Task: estimate the PBEsol result for Sn2GeSiO8 (I-4, tetragonal) (in the Ti2GeSiO8 lattice) (remark: doubtful).
Answer: directional harmonic mean hole mass ⟨1/mh*⟩⁻¹ 6.457 m₀

Task: estimate the TM result for MnIr2Ge (Fm-3m, cubic).
Answer: electronic density of states near the Fermi level (within about 0.2 eV) 0.363 states/eV per atom, Fermi velocity averaged over the Fermi surface 4.397 10⁵ m/s, near-EF spin polarization 76.27 % and maximum local spin moment 3.654 μB

Q: What does BEEF-vdW give for MnFe6Ni7 (P4/mmm) (remark: doubtful: it includes the strain energy of another functional's geometry)?
A: The ΔHf is -0.02 eV/atom.

Q: What does r²SCAN give for Li2Cd2PSb (R3m, rhombohedral)?
A: The C44 is 29.92 GPa, the Poisson's ratio (Hill) is 0.244, the vL (polycrystal) is 4.251 km s⁻¹, the transverse wave speed cT in a polycrystalline solid is 2.472 km s⁻¹ and the Debye temperature (elastic) is 292.4 K.